The (110) surface of Ag5Ga4 (I4/mmm) (21.0 Å film) was studied in WC, where its density of states within about 0.2 eV of the Fermi level equals 0.309 states/eV per atom.
Within HLE17, TlHClBr(010) (Cm, monoclinic) (10.0 Å thick layer) is found to have an ionization potential of 7.38 eV.
Within PET-MAD-S 1.6+D3(BJ) (machine-learned potential), the neutral point defect v_In in spinel MgIn2Se4 (28-atom supercell, elemental reference states) is found to have a formation energy of 4.91 eV.
The point defect Pt_Cu in Sc4AgCu (P4/mmm, tetragonal) (substituted fraction x = 1/4) was studied in hybrid DFT (HSE06), where its substitution energy equals -2.56 eV.
Within HISS, the neutral point defect v_Ca in CaCr2HfO6 (R3, rhombohedral) (cell size N_atoms = 40) is found to have a theoretical widest gap near the Fermi level of 3.507 eV, a theoretical gap between filled and empty levels of 0.202 eV, a net spin moment of the cell of 2 μB and a largest spin moment on one atom of 2.624 μB.
The (001) surface of ScBiO4 (P2/c) (10.6 Å film) was studied in rVV10, where its electron affinity equals 6.29 eV.
The point defect Ta_Nb (site 1 of 2) in a sheet of Nb2Se3 (substituted fraction x = 1/14) was studied in optB88-vdW, where its density of states within about 0.4 eV of the Fermi level equals 0.416 states/eV per atom.
Li6Nb2PO6 (P1) (middle pair) was studied in BEEF-vdW (remark: doubtful: the moment doesn't fit the electron count, so bands are partly filled on this k-mesh), where its net spin moment of the cell equals 0.666 μB and its largest spin moment on one atom equals 0.245 μB.
Ca2Pt4Ga3Al (P-4m2, tetragonal) was studied in mBEEF, where its density of states within about 0.4 eV of the Fermi level equals 0.397 states/eV per atom.
Within hybrid DFT (HSE06), the point defect Re_Co in A15 V3Co (substituted fraction x = 1/8) is found to have a density of states within about 0.4 eV of the Fermi level of 0.468 states/eV per atom.
Within hybrid DFT (HSE06), YURh4B4C2 (Cmmm, orthorhombic) is found to have a formation energy of -0.75 eV/atom.
Within DD-r²SCANH, ordered Mg0.5Zn0.5S (P-4m2, tetragonal) is found to have a theoretical widest gap near the Fermi level of 4.649 eV and a theoretical gap between filled and empty levels of 4.649 eV.